DFT results

Task: estimate the HSE result for Al3C4Y5 in P4/mbm (after r2SCAN structural relaxation).
Answer: G/A (ballistic) across (001) 0.255 ×10¹⁵ S/m², G/A (ballistic) across (100) 0.194 ×10¹⁵ S/m², G/A (ballistic) across (110) 0.205 ×10¹⁵ S/m², G/A (ballistic) across (101) 0.253 ×10¹⁵ S/m² and G/A (ballistic) across (111) 0.251 ×10¹⁵ S/m²

Task: estimate the HSE result for CaCuIn2 in Cmcm (at the r2SCAN equilibrium geometry, lattice constants ordered a < c < b).
Answer: G/A (ballistic) across (111) 0.408 ×10¹⁵ S/m²

Task: estimate the GGA-PBEsol result for HfAs2 (hafnium diarsenide) in Pnma (r²SCAN geometry, b < a < c setting).
Answer: G/A (ballistic) across (111) 0.0754 ×10¹⁵ S/m²

Task: estimate the r2SCAN + spin-orbit coupling result for NaSn5 in P-421m (r2SCAN structure).
Answer: G/A (ballistic) across (001) 0.0336 ×10¹⁵ S/m², G/A (ballistic) across (100) 0.271 ×10¹⁵ S/m², G/A (ballistic) across (110) 0.319 ×10¹⁵ S/m², G/A (ballistic) across (101) 0.225 ×10¹⁵ S/m² and G/A (ballistic) across (111) 0.288 ×10¹⁵ S/m²

Q: What does r2SCAN + spin-orbit coupling give for AgLuSi in P-62m (after r2SCAN structural relaxation)?
A: The G/A (ballistic) across (0001) is 0.120 ×10¹⁵ S/m², the G/A (ballistic) across (10-10) is 0.0757 ×10¹⁵ S/m², the G/A (ballistic) across (11-20) is 0.0736 ×10¹⁵ S/m² and the G/A (ballistic) across (10-11) is 0.113 ×10¹⁵ S/m².

Q: What does LAK give for Pt2Si (diplatinum silicide) in I4/mmm (remark: not checked against measurements)?
A: The G/A (ballistic) across (001) is 0.978 ×10¹⁵ S/m², the G/A (ballistic) across (100) is 0.498 ×10¹⁵ S/m², the G/A (ballistic) across (110) is 0.542 ×10¹⁵ S/m², the G/A (ballistic) across (101) is 0.695 ×10¹⁵ S/m², the G/A (ballistic) across (111) is 0.626 ×10¹⁵ S/m² and the average Sharvin conductance per unit area over all plane orientations is 0.689 ×10¹⁵ S/m².

Q: What does r²SCAN give for AuCdLa in P-62m (after r2SCAN structural relaxation)?
A: The G/A (ballistic) across (0001) is 0.558 ×10¹⁵ S/m², the G/A (ballistic) across (10-10) is 0.416 ×10¹⁵ S/m², the G/A (ballistic) across (11-20) is 0.413 ×10¹⁵ S/m² and the G/A (ballistic) across (10-11) is 0.541 ×10¹⁵ S/m².

Task: estimate the HSE result for Ag7Ca2 in Cmcm (r²SCAN geometry, b < a < c setting).
Answer: G/A (ballistic) across (111) 0.450 ×10¹⁵ S/m²

Task: estimate the r²SCAN result for LaRhSi3 in I4mm (after r2SCAN structural relaxation).
Answer: G/A (ballistic) across (001) 0.396 ×10¹⁵ S/m², G/A (ballistic) across (100) 0.433 ×10¹⁵ S/m², G/A (ballistic) across (110) 0.448 ×10¹⁵ S/m², G/A (ballistic) across (101) 0.444 ×10¹⁵ S/m² and G/A (ballistic) across (111) 0.447 ×10¹⁵ S/m²

Task: estimate the LAK result for BaGe3Pt in I4mm (after r2SCAN structural relaxation).
Answer: G/A (ballistic) across (001) 0.348 ×10¹⁵ S/m², G/A (ballistic) across (100) 0.441 ×10¹⁵ S/m², G/A (ballistic) across (110) 0.434 ×10¹⁵ S/m², G/A (ballistic) across (101) 0.435 ×10¹⁵ S/m² and G/A (ballistic) across (111) 0.431 ×10¹⁵ S/m²

Q: What does r2SCAN + spin-orbit coupling give for BaAlGe in P-6m2 (r2SCAN structure) (remark: the lattice has imaginary phonons at 295 K in one or more functionals)?
A: The G/A (ballistic) across (0001) is 0.211 ×10¹⁵ S/m², the G/A (ballistic) across (10-10) is 0.381 ×10¹⁵ S/m², the G/A (ballistic) across (11-20) is 0.377 ×10¹⁵ S/m² and the G/A (ballistic) across (10-11) is 0.338 ×10¹⁵ S/m².

Task: estimate the r²SCAN result for CuGaZr in P63/mmc (after r2SCAN structural relaxation) (remark: the lattice has imaginary phonons at 295 K in one or more functionals).
Answer: G/A (ballistic) across (0001) 0.713 ×10¹⁵ S/m², G/A (ballistic) across (10-10) 0.622 ×10¹⁵ S/m², G/A (ballistic) across (11-20) 0.639 ×10¹⁵ S/m² and G/A (ballistic) across (10-11) 0.698 ×10¹⁵ S/m²

Q: What does r²SCAN give for CoGe3La in I4mm (after r2SCAN structural relaxation)?
A: The G/A (ballistic) across (001) is 0.375 ×10¹⁵ S/m², the G/A (ballistic) across (100) is 0.332 ×10¹⁵ S/m², the G/A (ballistic) across (110) is 0.330 ×10¹⁵ S/m², the G/A (ballistic) across (101) is 0.355 ×10¹⁵ S/m² and the G/A (ballistic) across (111) is 0.341 ×10¹⁵ S/m².

Task: estimate the LAK result for AlAuSc in P-62c (after r2SCAN structural relaxation).
Answer: G/A (ballistic) across (0001) 0.361 ×10¹⁵ S/m², G/A (ballistic) across (10-10) 0.197 ×10¹⁵ S/m², G/A (ballistic) across (11-20) 0.190 ×10¹⁵ S/m² and G/A (ballistic) across (10-11) 0.313 ×10¹⁵ S/m²

Q: What does r2SCAN + spin-orbit coupling give for AuSn2 in Pbca (r2SCAN structure, axes a < b < c)?
A: The G/A (ballistic) across (111) is 0.261 ×10¹⁵ S/m².

Q: What does GGA-PBEsol give for Au2CaSi2 in I4/mmm (after r2SCAN structural relaxation)?
A: The G/A (ballistic) across (001) is 0.558 ×10¹⁵ S/m², the G/A (ballistic) across (100) is 0.485 ×10¹⁵ S/m², the G/A (ballistic) across (110) is 0.475 ×10¹⁵ S/m², the G/A (ballistic) across (101) is 0.494 ×10¹⁵ S/m² and the G/A (ballistic) across (111) is 0.478 ×10¹⁵ S/m².

Task: estimate the HSE result for LaPd2Si2 in I4/mmm (after r2SCAN structural relaxation).
Answer: G/A (ballistic) across (001) 0.735 ×10¹⁵ S/m², G/A (ballistic) across (100) 0.522 ×10¹⁵ S/m², G/A (ballistic) across (110) 0.508 ×10¹⁵ S/m², G/A (ballistic) across (101) 0.581 ×10¹⁵ S/m² and G/A (ballistic) across (111) 0.540 ×10¹⁵ S/m²

Q: What does r²SCAN give for TiPdSi in Pnma (r2SCAN structure, axes b < a < c)?
A: The G/A (ballistic) across (111) is 0.0749 ×10¹⁵ S/m².

Task: estimate the r²SCAN result for LaPtSn in P-62m (after r2SCAN structural relaxation).
Answer: G/A (ballistic) across (0001) 0.220 ×10¹⁵ S/m², G/A (ballistic) across (10-10) 0.103 ×10¹⁵ S/m², G/A (ballistic) across (11-20) 0.106 ×10¹⁵ S/m² and G/A (ballistic) across (10-11) 0.204 ×10¹⁵ S/m²

Task: estimate the LAK result for LaLiSn2 in Cmcm (r2SCAN-relaxed structure, c < a < b).
Answer: G/A (ballistic) across (001) 0.271 ×10¹⁵ S/m², G/A (ballistic) across (100) 0.281 ×10¹⁵ S/m², G/A (ballistic) across (010) 0.122 ×10¹⁵ S/m², G/A (ballistic) across (110) 0.276 ×10¹⁵ S/m², G/A (ballistic) across (101) 0.257 ×10¹⁵ S/m² and G/A (ballistic) across (011) 0.267 ×10¹⁵ S/m²

Task: estimate the r2SCAN + spin-orbit coupling result for Cu4NaSb2 in R-3m (after r2SCAN structural relaxation).
Answer: G/A (ballistic) across (0001) 0.0458 ×10¹⁵ S/m², G/A (ballistic) across (10-10) 0.462 ×10¹⁵ S/m², G/A (ballistic) across (11-20) 0.438 ×10¹⁵ S/m² and G/A (ballistic) across (10-11) 0.457 ×10¹⁵ S/m²

Task: estimate the HSE result for Ni2SiTa3 in Fd-3m (after r2SCAN structural relaxation).
Answer: G/A (ballistic) across (001) 0.169 ×10¹⁵ S/m², G/A (ballistic) across (110) 0.173 ×10¹⁵ S/m² and G/A (ballistic) across (111) 0.177 ×10¹⁵ S/m²

Task: estimate the LAK result for CuS2 (copper disulfide) in Pnnm (r2SCAN-relaxed structure, c < a < b).
Answer: G/A (ballistic) across (001) 0.578 ×10¹⁵ S/m², G/A (ballistic) across (100) 0.711 ×10¹⁵ S/m², G/A (ballistic) across (010) 0.493 ×10¹⁵ S/m², G/A (ballistic) across (110) 0.663 ×10¹⁵ S/m², G/A (ballistic) across (101) 0.609 ×10¹⁵ S/m² and G/A (ballistic) across (011) 0.578 ×10¹⁵ S/m²

Task: estimate the r2SCAN + spin-orbit coupling result for Sr3Au2 in R-3 (r2SCAN structure).
Answer: G/A (ballistic) across (0001) 0.195 ×10¹⁵ S/m², G/A (ballistic) across (10-10) 0.148 ×10¹⁵ S/m², G/A (ballistic) across (11-20) 0.149 ×10¹⁵ S/m² and G/A (ballistic) across (10-11) 0.156 ×10¹⁵ S/m²

Task: estimate the RPBE result for AuInLi2 in F-43m (remark: not checked against measurements).
Answer: G/A (ballistic) across (001) 0.730 ×10¹⁵ S/m², G/A (ballistic) across (110) 0.711 ×10¹⁵ S/m², G/A (ballistic) across (111) 0.728 ×10¹⁵ S/m² and average Sharvin conductance per unit area over all plane orientations 0.722 ×10¹⁵ S/m²

Q: What does GGA-PBEsol give for RhGe (rhodium germanide) in Pnma (r²SCAN geometry, b < a < c setting)?
A: The G/A (ballistic) across (111) is 0.651 ×10¹⁵ S/m².

Task: estimate the r²SCAN result for As2Ni2Sr in I4/mmm (after r2SCAN structural relaxation).
Answer: G/A (ballistic) across (001) 0.415 ×10¹⁵ S/m², G/A (ballistic) across (100) 0.719 ×10¹⁵ S/m², G/A (ballistic) across (110) 0.706 ×10¹⁵ S/m², G/A (ballistic) across (101) 0.693 ×10¹⁵ S/m² and G/A (ballistic) across (111) 0.694 ×10¹⁵ S/m²

Q: What does r2SCAN + spin-orbit coupling give for YRhSi in Pnma (r2SCAN structure, axes b < a < c)?
A: The G/A (ballistic) across (111) is 0.374 ×10¹⁵ S/m².

Task: estimate the TASK result for YNi2Ge2 in I4/mmm (remark: not checked against measurements).
Answer: G/A (ballistic) across (001) 0.695 ×10¹⁵ S/m², G/A (ballistic) across (100) 0.624 ×10¹⁵ S/m², G/A (ballistic) across (110) 0.604 ×10¹⁵ S/m², G/A (ballistic) across (101) 0.659 ×10¹⁵ S/m², G/A (ballistic) across (111) 0.624 ×10¹⁵ S/m² and average Sharvin conductance per unit area over all plane orientations 0.663 ×10¹⁵ S/m²

Q: What does r²SCAN give for AlMgY in P-62m (after r2SCAN structural relaxation)?
A: The G/A (ballistic) across (0001) is 0.150 ×10¹⁵ S/m², the G/A (ballistic) across (10-10) is 0.0841 ×10¹⁵ S/m², the G/A (ballistic) across (11-20) is 0.0812 ×10¹⁵ S/m² and the G/A (ballistic) across (10-11) is 0.135 ×10¹⁵ S/m².

Task: estimate the r2SCAN + spin-orbit coupling result for InPdY in P-62m (after r2SCAN structural relaxation).
Answer: G/A (ballistic) across (0001) 0.568 ×10¹⁵ S/m², G/A (ballistic) across (10-10) 0.317 ×10¹⁵ S/m², G/A (ballistic) across (11-20) 0.320 ×10¹⁵ S/m² and G/A (ballistic) across (10-11) 0.558 ×10¹⁵ S/m²

Q: What does HSE give for Li2Rh3B2 in Pbam (r2SCAN structure, axes c < a < b)?
A: The G/A (ballistic) across (001) is 0.385 ×10¹⁵ S/m², the G/A (ballistic) across (100) is 0.298 ×10¹⁵ S/m², the G/A (ballistic) across (010) is 0.259 ×10¹⁵ S/m², the G/A (ballistic) across (110) is 0.287 ×10¹⁵ S/m², the G/A (ballistic) across (101) is 0.362 ×10¹⁵ S/m² and the G/A (ballistic) across (011) is 0.372 ×10¹⁵ S/m².